Computed values

With DD-PBE0 on HSE06 geometries, we obtain for the carbon-germanium pair (C_N–Ge_Al) in wurtzite AlN (space group P6_3mc) (charge +1, spin 1/2, about Cs symmetry, nucleus: N with 4 Al at 1.89 to 1.91 Å, 3.02 Å from the atom with the most spin, mean of 2 alike) a ¹⁴N isotropic hyperfine coupling constant of 4.76 MHz, a ¹⁴N anisotropic hyperfine constant b (A∥ = a + 2b) of 2.90 MHz, a ¹⁴N quadrupole coupling constant e²qQ/h of 0.28 MHz and a Voronoi atomic spin population ρ of 0.052 electrons.